Compound & Space group & Case & Method & Remark & Isotropic ¹⁹F hyperfine coupling a [MHz] & Axial ¹⁹F hyperfine coupling b (A∥ = a + 2b) [MHz] \\
\hline
ZrSiO4 & I41/amd & F on O's site next to interstitial H, charge -1, spin 1/2, about C1 symmetry, nucleus: F with 1 Si at 1.96 Å, 1 H at 2.03 Å and 2 Zr at 2.25 to 2.30 Å, part of the defect, 2.3 Å from the atom with the most spin & PBEsol on HSE06 geometries & in a test radical the isotropic part was over 25% off the all-electron value & 10.8 & 15.7 \\